| Compound | Case | Functional | Remark | Initial-state O 1s binding energy relative to the average for oxygen in the defect-free film [eV] | Defect-induced initial-state shift in the O 1s binding energy of the same atom [eV] |
|---|---|---|---|---|---|
| amorphous InGaZnO4 of low density (5.24 g/cm³) | O atom (bonded to 1 In, 2 Ga and 1 Zn; 3.18 Å from the defect) at interstitial H (charge -1; as a hydroxyl; nearest metals Ga at 2.4 Å, Zn at 2.8 Å, In at 2.9 Å, Ga at 3.0 Å and Ga at 3.2 Å) | r²SCAN | not checked against measurements; a learned potential made the glass; it may ionize in a larger cell; metals trap two of the electrons, and in HSE06 such forms are almost never as stable as charge +1; includes a lasting rearrangement of the glass; without the cell's charged background, about 0.2 eV higher per unit of positive charge; with the core hole its sign may differ | -0.68 | -0.19 |